Q: What does r2SCAN+D3(BJ) give for tetragonal AuPt3 (space group I4/mmm, #139)?
A: The average DOS within approximately ±0.2 eV of the Fermi level is 1.304 states/eV per atom and the avg. Fermi velocity vF is 3.304 10⁵ m/s.

Task: estimate the HISS result for Fe3PdC (space group Pm-3m).
Answer: average DOS within approximately ±0.2 eV of the Fermi level 0.318 states/eV per atom, spin polarisation of the electronic states near the Fermi level -73.71 % and highest spin moment of any atom 3.359 Bohr magnetons

Task: estimate the r²SCAN result for orthorhombic Au5Ru (space group Cmmm, #65).
Answer: average DOS within approximately ±0.2 eV of the Fermi level 0.585 states/eV per atom, spin polarisation of the electronic states near the Fermi level -53.46 % and highest spin moment of any atom 1.986 Bohr magnetons

Q: What does WC give for hexagonal AsTi (space group P-6m2, #187) ((0001)-plane biaxial strain: -1%)?
A: The average DOS within approximately ±0.2 eV of the Fermi level is 0.687 states/eV per atom, the avg. Fermi velocity vF is 2.654 10⁵ m/s, the spin polarisation of the electronic states near the Fermi level is -11.74 % and the highest spin moment of any atom is 0.490 Bohr magnetons.

Q: What does HSE06 give for tetragonal AsHfP (space group P4/nmm, #129)?
A: The average DOS within approximately ±0.2 eV of the Fermi level is 0.290 states/eV per atom.

Task: estimate the vdW-DF-cx result for YScCu2Ga2 (space group P-3m1) (at 3 GPa).
Answer: average DOS within approximately ±0.2 eV of the Fermi level 0.512 states/eV per atom

Task: estimate the PBEsol result for AlB2-type B2Sc (space group P6/mmm, #191) (-1.5% [0001] uniaxial strain).
Answer: average DOS within approximately ±0.2 eV of the Fermi level 0.299 states/eV per atom, avg. Fermi velocity vF 6.140 10⁵ m/s, energy difference ΔE with respect to the unstrained lattice 2.702 meV atom⁻¹ and σ_uniaxial (tensile > 0) -5.649 GPa

Task: estimate the optB88-vdW result for tetragonal ordered Zr0.5Ti1.5Ge (space group I4mm, #107).
Answer: average DOS within approximately ±0.2 eV of the Fermi level 0.994 states/eV per atom

Q: What does r²SCAN give for In3AuBi4 (space group I-42m)?
A: The average DOS within approximately ±0.2 eV of the Fermi level is 0.509 states/eV per atom.

Task: estimate the TPSS result for monoclinic MoSi4TiW2 (space group Pm, #6).
Answer: average DOS within approximately ±0.2 eV of the Fermi level 0.513 states/eV per atom

Q: What does WC give for cubic CrFeV2 (space group Fm-3m, #225)?
A: The average DOS within approximately ±0.2 eV of the Fermi level is 0.513 states/eV per atom and the avg. Fermi velocity vF is 2.776 10⁵ m/s.

Task: estimate the LDA result for hexagonal Cu2NiSn2 (space group P-6m2, #187) (sheared by +3.6% between the [1-100] and [0001] axes).
Answer: average DOS within approximately ±0.2 eV of the Fermi level 0.289 states/eV per atom, energy difference ΔE with respect to the unstrained lattice 3.512 meV atom⁻¹ and shearing stress 1.922 GPa

Q: What does mBEEF give for hexagonal InPt5 (space group P-62m, #189)?
A: The average DOS within approximately ±0.2 eV of the Fermi level is 1.069 states/eV per atom.

Q: What does LDA give for δ-AuSn (space group P63/mmc)?
A: The average DOS within approximately ±0.2 eV of the Fermi level is 0.330 states/eV per atom and the avg. Fermi velocity vF is 11.38 10⁵ m/s.

Task: estimate the sX-LDA result for alpha-Zr (space group P63/mmc).
Answer: average DOS within approximately ±0.2 eV of the Fermi level 0.811 states/eV per atom and avg. Fermi velocity vF 3.857 10⁵ m/s

Q: What does LDA give for BaReN3 (space group Cmcm)?
A: The average DOS within approximately ±0.2 eV of the Fermi level is 0.332 states/eV per atom.

Q: What does vdW-DF-cx give for tetragonal SbScTe (space group P4/nmm, #129)?
A: The average DOS within approximately ±0.2 eV of the Fermi level is 0.463 states/eV per atom.

Task: estimate the r²SCAN result for tetragonal BaNiSn3 (space group I4mm, #107) ((001)-plane biaxial strain: +2%).
Answer: average DOS within approximately ±0.2 eV of the Fermi level 0.399 states/eV per atom, energy difference ΔE with respect to the unstrained lattice 7.530 meV atom⁻¹ and mean in-plane normal stress in the tension-positive convention 2.135 GPa

Task: estimate the TM result for cubic RuTa2W (space group F-43m, #216).
Answer: average DOS within approximately ±0.2 eV of the Fermi level 0.647 states/eV per atom and avg. Fermi velocity vF 3.240 10⁵ m/s

Task: estimate the HSE06 result for tetragonal Nb2NiTi (space group P4mm, #99).
Answer: average DOS within approximately ±0.2 eV of the Fermi level 0.564 states/eV per atom

Q: What does r²SCAN give for rhombohedral Ba2Cu3 (space group R-3m, #166)?
A: The average DOS within approximately ±0.2 eV of the Fermi level is 0.502 states/eV per atom, the directionally averaged bare plasma frequency is 3.476 eV, the ab-plane unscreened plasma frequency is 3.401 eV, the free-carrier plasma energy in the c direction is 3.621 eV, the product of resistivity and electron mean free path, averaged over directions is 21.02 10⁻¹⁶ Ω m² and the ρλ figure of merit for basal-plane transport is 21.81 10⁻¹⁶ Ω m².

Q: What does r²SCAN give for tetragonal HfMoRhTa (space group P4mm, #99)?
A: The average DOS within approximately ±0.2 eV of the Fermi level is 0.498 states/eV per atom, the directionally averaged bare plasma frequency is 3.615 eV, the ab-plane unscreened plasma frequency is 4.006 eV, the free-carrier plasma energy in the c direction is 2.668 eV, the product of resistivity and electron mean free path, averaged over directions is 20.34 10⁻¹⁶ Ω m² and the ρλ figure of merit for basal-plane transport is 16.19 10⁻¹⁶ Ω m².

Q: What does r2SCAN+D3(BJ) give for TaF4 (space group I4/mmm)?
A: The average DOS within approximately ±0.2 eV of the Fermi level is 0.387 states/eV per atom.

Q: What does LDA give for tetragonal CuInY (space group I4mm, #107)?
A: The average DOS within approximately ±0.2 eV of the Fermi level is 0.674 states/eV per atom and the avg. Fermi velocity vF is 4.635 10⁵ m/s.